Simulation summary

r2SCAN gives 9R-barium manganese trioxide a shear modulus of 69 GPa and a modulus of elasticity in tension of 173 GPa.

r2SCAN gives La4SnTe3 (I4/mmm) a mean atomic volume of 34.8 Å³/atom.

G0W0@r2SCAN gives ScHfRh2 (Fm-3m) a hot-electron lifetime at 2 eV (G0W0) of 5.4 fs, an inelastic mean free path (IMFP) of 2 eV electrons from G₀W₀ of 1.9 nm, an inelastic mean free path (IMFP) of 5 eV electrons from G₀W₀ of 0.6 nm, a quasihole lifetime at 2 eV from one-shot GW of 7.4 fs and a hole λ_inel (2 eV, G₀W₀) of 3.6 nm.

r2SCAN+rVV10 predicts that tetragonal Cd₂SnSiP₄ (#82) has a shear modulus of 36 GPa and a modulus of elasticity in tension of 92 GPa.

r2SCAN predicts that monoclinic Ba₂SiTe₄ (#11) has a mean atomic volume of 38.2 Å³/atom.

r2SCAN gives a (110) slab of monoclinic In₂SiO₅ (#15) a surface energy of 1.18 J/m².

r2SCAN+rVV10 gives a (321) slab of cubic Er₃Au₃Sb₄ (#220) (remark: may be polar) a surface energy of 1.24 J/m².

Boltzmann equation in r2SCAN, with Zn's mass set to 9 gives ZnBe3Te4 (P-43m) (temperature: 300, mass of: Zn, mass: 9.0) a r2SCAN Boltzmann-transport lattice thermal conductivity κ_lat at 300 K, averaged over x, y and z, with the mass of one element artificially changed of 39.12 W/(m K), a largest principal value of the r2SCAN BTE lattice thermal conductivity tensor at 300 K with the mass of one element artificially altered of 39.12 W/(m K), a minimum over directions of the lattice thermal conductivity κl at 300 K from r2SCAN Boltzmann transport with mass substitution on one element of 39.12 W/(m K), a lattice thermal conductivity anisotropy κ_max/κ_min at 300 K with one element's mass changed (BTE, r2SCAN) of 1.00, an orientationally averaged lattice thermal conductivity κl at 300 K with monoisotopic elements and mass substitution on one species (Peierls–Boltzmann equation, r2SCAN) of 52.89 W/(m K) and a mean relative phonon linewidth at 300 K (BTE, r2SCAN, one element's mass changed) of 0.40 %.

r2SCAN+rVV10 gives hexagonal Sc₆NiTe₂ (#189) a density of 5.03 g/cm³, a signed distance to the hull of all other phases (positive above) of -15 meV/atom, a cohesive energy of 4.67 eV per atom and a Fermi-level density of states of 1.07 per eV per atom.

r2SCAN predicts that a (001) slab of tetragonal Ti₆ON₂ (#136) has a surface energy of 2.55 J/m².

r2SCAN+rVV10 predicts that triclinic silver pyrotungstate (#2) has a density of 7.88 g/cm³, a signed distance to the hull of all other phases (positive above) of -3 meV/atom and a cohesive energy of 5.66 eV per atom.

derived from AMSET without the carriers' screening of phonons (r2SCAN's bands fitted to HSE06's, with spin-orbit coupling), and from the phonons' Boltzmann equation (r2SCAN+rVV10) gives hexagonal CaIn₂P₂ (#194) a ZT_max (n-type, T = 600 K, κph scaled from 300 K) of 0.423.

r2SCAN+U gives a (101̄4) slab of rhombohedral TiVO₃ (#161) a surface energy of 1.65 J/m².

r2SCAN, intrinsic part, bands filled at 300 K predicts that Ge2Te (Cmcm) has a spin Hall conductivity (r2SCAN) of 65 ħ/e S/cm and a collinear spin Hall conductivity from r2SCAN with spins parallel to the spin current of 58 ħ/e S/cm.

G0W0 with spin-orbit coupling predicts that trigonal SrAlGeF (#156) has a computed VBM–CBM gap of 1.43 eV.

Meep, on r2SCAN gives Fe2Co3Ga (P-3m1) a wire-grid polarizer extinction ratio at 365 nm of 31.2 dB and a wire-grid transmittance T at λ = 365 nm of 68 %.

r2SCAN+U predicts that La2FeAlO6 (R-3) (remark: without scattering by spins) has an a-axis lattice thermal conductivity κ_lat at 300 K (r2SCAN+U, phonon BTE) of 3.38 W/(m K), a κ_lat,b (300 K, BTE, r²SCAN+U) of 3.38 W/(m K), a c-axis lattice thermal conductivity at 300 K from the Boltzmann transport equation with r2SCAN+U of 4.03 W/(m K), a phonon thermal conductivity κph in the direction where it is highest, from the Boltzmann equation with r2SCAN+U at 300 K of 4.03 W/(m K) and an average lattice thermal conductivity of the isotopically pure crystal at 300 K (BTE, r2SCAN+U) of 3.60 W/(m K).

TASK gives BaIn2O4 (P21/c) a computed difference between the minimum direct gap and the fundamental gap with the TASK functional of 0.00 eV.

r2SCAN+U gives rhombohedral BaNi₃V₂O₈(OH)₂ (#166) a computed minimum direct band gap of 2.75 eV.

DD-r2SCANH gives monoclinic NdBr₂Cl (#6) (remark: 4f levels left out) a computed VBM–CBM gap of 5.63 eV.

r2SCAN gives a (001) slab of tetragonal TbScGe (#139) a work function φ of 2.54 eV.

r2SCAN predicts that NdTa3O9 (P21/m) has a r2SCAN high-frequency relative permittivity of 4.86.

r2SCAN+rVV10 predicts that rhombohedral BiScTe₃ (#160) has a formation enthalpy of -0.83 eV per atom.

r2SCAN predicts that a (011) slab of orthorhombic Bi₂₄O₃₃(AsO₄)₂ (#16) has a surface energy of 0.53 J/m².

r2SCAN predicts that rhombohedral CaBi₂Se₄ (#166) has a density of 6.27 g/cm³, a signed distance to the hull of all other phases (positive above) of 17 meV/atom and a cohesive energy of 3.35 eV per atom.

r2SCAN predicts that the (107) surface of Fe5Ni2 (I4/mmm) has a work function φ of 4.84 eV.

r2SCAN+rVV10 gives tetragonal Mg₂SnGeP₄ (#82) a formation enthalpy of -0.39 eV per atom.

DD-RSH-CAM with spin-orbit coupling predicts that antifluorite dimagnesium germanide (#225) has a computed energy by which the lowest direct gap exceeds the band gap with the DD-RSH-CAM functional of 1.32 eV.

r2SCAN gives a (021) slab of orthorhombic La₆CoHg₂ (#38) (spin-restricted) a surface energy of 0.80 J/m².

r2SCAN gives cubic TiTa₃ (#225) a photon-energy span of the hyperbolic band of 0.00 eV, a chroma C* of 8, a L* colour parameter of 69.5, an a* (+ red, − green) of 7, a b* of -3 and a smallest eigenvalue of the plasma frequency tensor of 7.05 eV.

r2SCAN predicts that KLiS (P4/nmm) has a net magnetization of 0.00 μB/atom.

r2SCAN gives 1T-ZrTe2 (P-3m1) a signed spin polarisation of the current (majority +, minority −) of 0.00 %, a minimum plasma frequency over all directions of 1.42 eV, a highest Drude plasma frequency along any direction of 2.54 eV, a ρλ figure of merit of 50.8 10⁻¹⁶ Ω m², a ρ × λ (best axis) of 40.3 10⁻¹⁶ Ω m² and a resistivity–mean free path product along the least favorable axis of 106.1 10⁻¹⁶ Ω m².